Calculated properties

At the level of a mean-field microkinetic model on optB88-vdW//rev-vdW-DF2 (worse than guessing on published processes), thermal ALD of Cu on Cu(111) from Cu(hfac)2, then SiH(CH3)3 (doses: 10 Pa for 2 s then 100 Pa for 10 s, with 5 s purges, hfac: hexafluoroacetylacetonate) (remark: this model missed its lab check; the precursor already loosens a ligand as it lands; the model has no sink for the precursor's carbon, so any that stays limits growth; self-limited growth, with solid C favoured; not yet steady) shows a net Cu gain per ALD cycle at a substrate temperature of 200 °C of 0.51 atoms/nm².